Simulation summary

Crystal	Symmetry	System	Method	Remark	Result
GeSiCSn	#25	-	r²SCAN+D3(BJ)	-	density of states within about 0.2 eV of the Fermi level 0.147 states/eV per atom
In2GaAl3P6	P3m1	neutral P vacancy (site 1 of 6), 36-atom cell	MGGAC	doubtful	net spin moment of the cell 1.019 μB
Ni<sub>2</sub>Sr<sub>2</sub>As<sub>2</sub>N	#2	-	GGA-PBEsol	-	density of states within about 0.4 eV of the Fermi level 0.611 states/eV per atom
NiPt<sub>9</sub>Sc<sub>2</sub>	#123	-	vdW-DF2	-	density of states within about 0.4 eV of the Fermi level 0.964 states/eV per atom
Al<sub>4</sub>AuPt<sub>3</sub>Y<sub>2</sub>	#115	Pd atom occupying a Pt lattice site (4-fold site), 1/12 substitution	r2SCAN meta-GGA	-	substitution energy 0.44 eV
NiFeCaSi<sub>2</sub>	#119	-	r2SCAN meta-GGA	-	lattice constant a 3.885 Å; lattice constant c 9.920 Å
NbMoSe3Te	Pmn21	sheet, 1 layer	r²SCAN+D3(BJ)	-	cleavage energy 0.48 J/m²
FeMn<sub>5</sub>	-	thin (010)-oriented layer, roughly 11 Å in thickness, outermost Mn sites occupied by V	PBEsol+DMFT	-	largest lasting moment of a d shell in the paramagnet 0.448 μB; largest instantaneous moment of a d shell 2.070 μB; mass enhancement of the quasiparticles 1.530
YGa5Al	P4/mmm	-	r2SCAN meta-GGA	-	density of states within about 0.4 eV of the Fermi level 0.356 states/eV per atom
(010)-oriented NbScO<sub>4</sub> surface	#15	film thickness 10.5 Å	r2SCAN meta-GGA	doubtful: the cells may differ in a second way, such as a distortion that only some of them made, so their differences needn't come from the stated change	electron affinity 3.10 eV
Al<sub>3</sub>Ga<sub>2</sub>In<sub>2</sub>P<sub>7</sub>	#1	neutral In-on-Ga antisite (site 2 of 2), 28-atom simulation cell, with respect to the elemental phases	GGA-PBEsol	-	formation energy 0.41 eV
CuRhSe<sub>4</sub>	#10	Zn atom occupying a Cu lattice site, 1/4 substitution	AM05	-	density of states within about 0.4 eV of the Fermi level 0.326 states/eV per atom
(001)-oriented Cd<sub>2</sub>MgSSe<sub>2</sub> surface	#71	film thickness 11.7 Å	GGA-PBEsol	-	ionization potential 5.38 eV
SnGa<sub>4</sub>Zn<sub>3</sub>Ca<sub>2</sub>	#21	-	AM05	-	density of states within about 0.4 eV of the Fermi level 0.249 states/eV per atom
VScO<sub>4</sub>	#13	neutral vanadium monovacancy, 48-atom simulation cell, with respect to the elemental phases	GGA-PBEsol	-	formation energy 15.49 eV
FeLiO<sub>3</sub>	#1	neutral O monovacancy (site 6 of 6), 30-atom simulation cell, with respect to the elemental phases	GGA-PBEsol	not the ground state	formation energy 1.49 eV
VNb<sub>4</sub>C<sub>2</sub>N<sub>3</sub>	#38	neutral Nb monovacancy (site 2 of 4), 50-atom simulation cell, with respect to the elemental phases	SCAN+rVV10	doubtful: it includes the strain energy of another functional's geometry	formation energy 3.23 eV
Ga<sub>2</sub>PdPtTi<sub>2</sub>	#187	-	HISS	-	density of states within about 0.4 eV of the Fermi level 0.442 states/eV per atom
Ga<sub>2</sub>Ge<sub>2</sub>O<sub>7</sub>	#14	-	GGA-PBEsol	without LO-TO splitting	highest zone-center phonon frequency 1016 cm⁻¹
Pd<sub>4</sub>La<sub>2</sub>Ge<sub>3</sub>As	#99	neutral La monovacancy (next to 8 Ge and 8 Pd), supercell size: 30 atoms	GGA-PBEsol	-	density of states within about 0.4 eV of the Fermi level 0.554 states/eV per atom
Cu<sub>2</sub>NaKS<sub>2</sub>	#44	-	PET-MAD-S 1.6+D3(BJ) (machine-learned potential)	-	shear modulus (Hill average) 29.52 GPa; Young's modulus (Hill average) 73.61 GPa; highest zone-centre vibration of the computed cell 350.5 cm⁻¹; energy of mixing from KCuS and NaCuS in the P63/mmc structure 27.56 meV/atom; Poisson's ratio (Hill average) 0.247; longitudinal speed of sound in a polycrystal 4.915 km/s
(100)-oriented Zn<sub>5</sub>SeTe<sub>4</sub> surface	#119	film thickness 8.5 Å	DFT-LDA	-	ionization potential 5.41 eV
In<sub>3</sub>AuTi<sub>4</sub>	#123	Zn atom occupying an In lattice site (site 2 of 2), 1/12 substitution	GGA-PBEsol	-	density of states within about 0.4 eV of the Fermi level 0.959 states/eV per atom
Cu2CdSiS2Te2	Fmm2	-	r2SCAN meta-GGA	-	volume 23.3 Å³ per atom